Simulation summary

WMoN2 (Cc), +0.5% biaxial strain in the (010) plane; r²SCAN; maximum first-shell bond length around molybdenum 2.264 angstrom; strain along the (010) plane normal -0.426 %
Al6Cu2Mo2Ta (No. 8), -0.8% isotropic strain within the (001) plane; GGA-PBE; maximum first-shell bond length around molybdenum 2.923 angstrom; strain along the (001) plane normal 0.789 %
MoSi4W (No. 12), uniaxially strained by -1.5% along [001]; GGA-PBEsol; maximum first-shell bond length around molybdenum 2.623 angstrom; average transverse strain 0.303 %
MoS8W3 (No. 44), -2% isotropic strain within the (010) plane; PBE+D3(BJ); maximum first-shell bond length around molybdenum 2.392 angstrom; strain along the (010) plane normal 0.680 %
C6MoTa5 (No. 12), at 20 gigapascals; GGA-PBEsol; maximum first-shell bond length around molybdenum 2.174 angstrom; dilatation ΔV/V -5.051 %
MoTa6 (No. 12), uniaxially strained by +1% along [010]; GGA-PBEsol; maximum first-shell bond length around molybdenum 2.785 angstrom; average transverse strain -0.356 %
MoO6W (No. 25); GGA-PBE; maximum first-shell bond length around molybdenum 1.913 angstrom
NbMo3S7Se (Pm), -1.5% biaxial strain in the (001) plane; r²SCAN+D3(BJ); maximum first-shell bond length around molybdenum 2.520 angstrom; strain along the (001) plane normal 0.532 %
MoO4W (No. 8), at 1.5 gigapascals; PBE+D3(BJ); maximum first-shell bond length around molybdenum 2.057 angstrom; dilatation ΔV/V -2.422 %
Mo2Si4TiZr (No. 25); r²SCAN; maximum first-shell bond length around molybdenum 2.596 angstrom
MoGeSi (Cmcm), +1% biaxial strain in the (010) plane; GGA-PBE; maximum first-shell bond length around molybdenum 2.740 angstrom; strain along the (010) plane normal -0.401 %
Mo2Re2S5Se3 (No. 6), uniaxially strained by +0.8% along [010]; PBE+D3(BJ); maximum first-shell bond length around molybdenum 2.574 angstrom; average transverse strain -0.201 %
MoSi6W2 (No. 12), -1.5% isotropic strain within the (001) plane; GGA-PBE; maximum first-shell bond length around molybdenum 2.614 angstrom; strain along the (001) plane normal 0.737 %
MoSeTe (No. 11), +1.6% isotropic strain within the (001) plane; PBE+D3(BJ); maximum first-shell bond length around molybdenum 2.844 angstrom; strain along the (001) plane normal -2.484 %
WMoTe4 (P21/m), -0.8% biaxial strain in the (001) plane; PBE+D3(BJ); maximum first-shell bond length around molybdenum 2.848 angstrom; strain along the (001) plane normal 1.107 %
Mo3ReS8 (No. 25), -1% isotropic strain within the (010) plane; r²SCAN+D3(BJ); maximum first-shell bond length around molybdenum 2.435 angstrom; strain along the (010) plane normal 0.549 %
CrMo2N4Nb (No. 10), uniaxially strained by +2.25% along [100]; GGA-PBEsol; maximum first-shell bond length around molybdenum 2.213 angstrom; average transverse strain -0.550 %
AgMo7 (No. 12), -1% isotropic strain within the (001) plane; GGA-PBEsol; maximum first-shell bond length around molybdenum 3.249 angstrom; strain along the (001) plane normal 0.971 %
WMo (Cmmm), -1.6% uniaxial strain along [001]; GGA-PBE; maximum first-shell bond length around molybdenum 2.764 angstrom; average transverse strain 0.503 %
Mo2ReS8V (No. 25), -1.2% isotropic strain within the (010) plane; r²SCAN+D3(BJ); maximum first-shell bond length around molybdenum 2.412 angstrom; strain along the (010) plane normal 0.360 %
MoN6Ti5 (No. 12), uniaxially strained by -2.4% along [001]; r²SCAN; maximum first-shell bond length around molybdenum 2.175 angstrom; average transverse strain 0.654 %
AsIMo (No. 62), at 2 gigapascals; PBE+D3(BJ); maximum first-shell bond length around molybdenum 2.923 angstrom; dilatation ΔV/V -3.282 %
FeMoTi2 (No. 10), uniaxially strained by +1% along [001]; GGA-PBE; maximum first-shell bond length around molybdenum 3.103 angstrom; average transverse strain -0.314 %
Mo2NbP4Ta (No. 44), -1.6% isotropic strain within the (100) plane; GGA-PBE; maximum first-shell bond length around molybdenum 2.461 angstrom; strain along the (100) plane normal 1.548 %